{"compound": "MgTiAu4", "space_group": "Cmmm", "method": "r2SCAN", "remark": "without LO-TO splitting", "highest optical phonon frequency at Γ [1/cm]": 257}
{"compound": "CsRbSrS2O8", "space_group": "R3m, #160", "system": "in the CsRbSrSe2O8 lattice", "method": "PBEsol", "remark": "without LO-TO splitting", "highest optical phonon frequency at Γ [1/cm]": 1139}
{"compound": "Ba4BiP3O10", "space_group": "P1, #1", "method": "r2SCAN", "remark": "without LO-TO splitting", "highest optical phonon frequency at Γ [1/cm]": 927}
{"compound": "AgGaCl3Br", "space_group": "P1", "system": "+2% uniaxial strain along [100], other dimensions held", "method": "PBEsol", "remark": "without LO-TO splitting", "highest optical phonon frequency at Γ [1/cm]": 352}
{"compound": "cubic calcium titanate", "space_group": "Pm-3m, #221", "method": "optB88-vdW", "remark": "doubtful: the result may have an error that comes from the set-up or the analysis; without LO-TO splitting", "highest optical phonon frequency at Γ [1/cm]": 599}
{"compound": "hexagonal Pd2Ge", "system": "ε_biax = -3% in the (0001) plane", "method": "HSE06", "remark": "without LO-TO splitting", "highest optical phonon frequency at Γ [1/cm]": 258}
{"compound": "HfV2C2", "space_group": "R-3m, #166", "method": "PBEsol", "remark": "without LO-TO splitting", "highest optical phonon frequency at Γ [1/cm]": 638}
{"compound": "GePb4C", "space_group": "Cm, #8", "method": "HSE06", "remark": "without LO-TO splitting", "highest optical phonon frequency at Γ [1/cm]": 629}